DFT results

GGA-PBEsol predicts that CdHgSTe (11-20) [R3m, no. 160] (8.9 Å slab) has an ionization energy of 5.46 eV.

GGA-PBE gives the point defect Mg_Ti^{×} in Mg2TiGeO6 [R3, no. 146] (calculated in a cell of 40 atoms) a cell spin magnetic moment of 1.999 μB and a largest on-site spin moment of 0.175 μB.